Computed values

Q: What does HSE06 hybrid DFT give for chalcopyrite AgAlS2 (space group I-42d)?
A: The second-order elastic constant C44 is 29.04 GPa, the Poisson's ratio (Voigt–Reuss–Hill average) is 0.348, the longitudinal sound velocity v_l (polycrystalline) is 5.012 km/s, the S-wave velocity of the polycrystalline material is 2.418 km/s and the elastic Debye temperature θ_D is 291.8 K.

Q: What does optB86b-vdW give for Hf2Ta3Nb3C8 (space group C2/m) (remark: doubtful: it includes the strain energy of another functional's geometry)?
A: The formation enthalpy is -0.80 eV atom⁻¹.

Q: What does HSE06 hybrid DFT give for a (110) film of Zr3Fe2Rh (about 9 Å thick ({110} on the underlying cubic axes))?
A: The magnetic moment per atom is 0.34 Bohr magnetons per atom.

Q: What does r2SCAN meta-GGA give for a neutral P vacancy (site 1 of 2) in Ga3PAsSb (space group P1) (24 atoms/cell)?
A: The mean outward displacement of first-shell atoms from the defect site is -0.139 Å and the max. displacement of host atoms is 0.719 Å.